Computed values

crystal & system & functional & remark & W 5d character of the added electron's orbital in the geometry-optimised anion [%] & Br 4p character of the added electron's orbital in the geometry-optimised anion [%] & Cl 3p character of the added electron's orbital in the geometry-optimised anion [%] & rms radius of the anion orbital holding the extra electron after geometry relaxation [Å] \\
\hline
gaseous WClBr & name: bromochlorotungsten & ωB97M-V//ωB97X-D3(BJ) & a ground state's spin is unsure; the ion may have a lower form & 78 & 10 & 9 & 1.7 \\